DFT results

Crystal	Symmetry	Case	Theory	Remark	Result
Cu2CoTi	Pmmm, #47	ε = +1.5% along [100], all other strain components zero	MACE-MPA-0 (machine-learned potential)	-	energy relative to the unstrained cell 1.552 meV/atom; uniaxial stress, positive in tension 2.564 GPa
Fe8Co5Pd3	Cmm2	-1.5% biaxial strain in the (001) plane	EAM (force field)	doubtful: it relaxed to a cell whose proportions differ from the given one's by over 8%	energy relative to the unstrained cell 5.905 meV/atom; mean in-plane stress, positive in tension -5.445 GPa
beta-Si3N4	-	uniaxial [0001] strain of +2%	GGA-PBEsol	-	energy relative to the unstrained cell 6.156 meV/atom; uniaxial stress, positive in tension 9.358 GPa
WS2	P63/mmc, #194	+3% (0001) biaxial strain, out-of-plane dimension fixed	GFN1-xTB (tight binding)	-	energy relative to the unstrained cell 22.06 meV/atom; mean in-plane stress, positive in tension 6.507 GPa
PbGe	P63mc	-0.75% biaxial strain in the (11-20) plane	PET-OMAD-S (machine-learned potential)	-	energy relative to the unstrained cell 0.774 meV/atom; mean in-plane stress, positive in tension -0.504 GPa
Al2PAs	R3m, #160	+2.25% (11-20) biaxial strain, out-of-plane dimension fixed	SevenNet-0+D3(BJ) (machine-learned potential)	-	energy relative to the unstrained cell 13.41 meV/atom; mean in-plane stress, positive in tension 4.275 GPa
Sn3Sr2Ba2Si5	Cm, #8	-3% (001) biaxial strain, out-of-plane dimension fixed	MACE-MPA-0 (machine-learned potential)	-	energy relative to the unstrained cell 21.72 meV/atom; mean in-plane stress, positive in tension -4.476 GPa
Zn2SeTe	R3m, #160	-2% equibiaxial strain in (0001)	GGA-PBEsol	-	energy relative to the unstrained cell 8.092 meV/atom; mean in-plane stress, positive in tension -2.439 GPa
MgSeO4	Cmcm	+3% biaxial strain in the (001) plane, other dimensions held	PET-MAD-S 1.6 (machine-learned potential)	-	energy relative to the unstrained cell 13.94 meV/atom; mean in-plane stress, positive in tension 5.761 GPa
MoWSe4	P-6m2, #187	uniaxial [0001] strain of -1.5%	PBE+D3(BJ)	-	energy relative to the unstrained cell 1.104 meV/atom; uniaxial stress, positive in tension -1.120 GPa
Nb2C	P-3m1, #164	+2.4% (0001) biaxial strain, out-of-plane dimension fixed	MACE-MPA-0 (machine-learned potential)	-	energy relative to the unstrained cell 24.95 meV/atom; mean in-plane stress, positive in tension 10.90 GPa
Cd3MgTe4	P3m1, #156	uniaxial [11-20] strain of +1%	PBE+D3	-	energy relative to the unstrained cell 0.364 meV/atom; uniaxial stress, positive in tension 0.305 GPa
Ta2O5	Cmmm	+1.5% uniaxial strain along [010], other dimensions held	SevenNet-0 (machine-learned potential)	-	energy relative to the unstrained cell 3.522 meV/atom; uniaxial stress, positive in tension 5.172 GPa
CuMgP	Pnma, #62	+2% equibiaxial strain in (100)	SevenNet-l3i5 (machine-learned potential)	-	energy relative to the unstrained cell 6.116 meV/atom; mean in-plane stress, positive in tension 3.174 GPa
V2Hf3N5	R-3m, #166	uniaxial [0001] strain of +3%	MACE-MPA-0 (machine-learned potential)	-	energy relative to the unstrained cell 6.855 meV/atom; uniaxial stress, positive in tension 6.689 GPa
Ti4Si3Ge	P2/m, #10	uniaxial [001] strain of +1.6%	SevenNet-l3i5 (machine-learned potential)	doubtful	energy relative to the unstrained cell 1.064 meV/atom; uniaxial stress, positive in tension 1.488 GPa